First-principles data

With DFT (r2SCAN), we obtain for V3Mo2B6 (vanadium molybdenum boride) (Cmmm) a density of 6.77 g/cm³, an energy above competing phases of 3 meV/atom, a cohesive energy of 6.42 eV/atom and a states at Fermi level of 0.38 per eV per atom. With DFT (r2SCAN), we obtain for a (20-23) slab of hexagonal Mg2Ni (NSP calculation) a surface energy of 1.20 J/m2.